Computed values

Crystal & System & Theory & Remark & O 1s BE shift (initial state only) vs. mean O BE of the defect-free film [eV] & Initial-state contribution to the O 1s binding energy shift, referenced to the same atom with no defect present [eV] \\
\hline
amorphous phase of In-Ga-Zn-O with 1:3:6 cation stoichiometry & O atom (bonded to 2 Ga; to 2 Ga and 1 Zn without the defect; 2.51 Å from the defect) at an O vacancy (charge +2; the missing O was bonded to 2 Ga and 1 Zn; nearest metals Ga at 1.8 Å, Zn at 1.9 Å, Ga at 2.7 Å, In at 3.1 Å and Zn at 3.1 Å) & DFT (r2SCAN) & not checked against measurements; a learned potential made the glass; without the cell's charged background, about 0.2 eV higher per unit of positive charge; with the core hole its sign may differ & -0.13 & -0.36 \\